Calculated properties

HSE06 predicts that InGa2N3 [P3m1] (on the lattice of InAl2N3) has a calculated minimum direct band gap of 1.877 eV.